Calculated properties

Within HSEsol, the (110) surface plane of cubic MnRhTe (F-43m, No. 216) (film 4.3 angstroms in thickness) is found to have a density of states within about 0.2 eV of the Fermi level of 0.399 states/eV per atom, a spin polarisation near the Fermi level of 75.00 % and a largest spin moment on one atom of 4.260 μB.
The (11-20) surface plane of trigonal Ni₃Au₂CuSn₆ (P-31m, No. 162) (film 3.5 angstroms in thickness) was studied in r2SCAN (remark: doubtful), where its density of states within about 0.2 eV of the Fermi level equals 0.611 states/eV per atom.
The (101) surface plane of tetragonal Ta₃WMo₂ (P4/mmm, No. 123) (film 12.1 angstroms in thickness) was studied in HSE06, where its density of states within about 0.2 eV of the Fermi level equals 0.695 states/eV per atom.
Within rVV10, a free-standing 2D crystal of monoclinic Hf₂TiSe₄Te₂ (Cm, No. 8) (1-layer) is found to have a density of states within about 0.2 eV of the Fermi level of 0.299 states/eV per atom.
The (11-20) surface of BaIr2PdGa4 (R-3m) (10.6 Å film) was studied in r2SCAN (remark: doubtful), where its density of states within about 0.2 eV of the Fermi level equals 0.466 states/eV per atom.
monoclinic Sc₂NiCu₆ (C2/m, No. 12) was studied in v2-sregTM, where its density of states within about 0.2 eV of the Fermi level equals 0.408 states/eV per atom.
Within PBEsol, orthorhombic TaPt (Cmcm, No. 63) is found to have a density of states within about 0.2 eV of the Fermi level of 0.900 states/eV per atom and a mean Fermi velocity of 3.363 10⁵ m/s.
Within PBEsol, the (010) surface plane of monoclinic TiTaO₄ (P2/c, No. 13) (film 16.9 angstroms in thickness) is found to have a density of states within about 0.2 eV of the Fermi level of 0.501 states/eV per atom, a spin polarisation near the Fermi level of 85.22 % and a largest spin moment on one atom of 0.639 μB.